Computed values

crystal & symmetry & system & theory & remark & result \\
\hline
trigonal ordered In$_{0.25}$Ga$_{0.75}$P & P3m1 & - & WC & - & theoretical band-gap energy 0.83 eV \\
trigonal PtCoAl & P3m1 & - & DFT (PBE) & - & free-carrier plasma energy in the c direction 3.204 eV; (ρλ)_avg over directions 9.616 10⁻¹⁶ Ω m²; basal-plane resistivity scaling figure of merit (ρ$_{0λ}$) 7.479 10⁻¹⁶ Ω m² \\
orthorhombic Ti$_{3}$Zn & Pmm2 & biaxial ε$_{∥}$ = -0.75%, (001) plane & WC & - & density of states within about 0.2 eV of the Fermi energy 1.046 states/eV per atom; mean Fermi velocity ⟨v$_{F}$⟩ 1.540 10⁵ m/s; E$_{strain}$ 1.263 meV per atom; mean biaxial stress (tension positive) -1.530 GPa \\
trigonal HfTe$_{2}$ & P$\bar{3}$m1 & +2.4% axial strain along [0001] at fixed cross-section & PBE+D3(BJ) & without LO-TO splitting & highest Γ-point phonon frequency 182 1/cm \\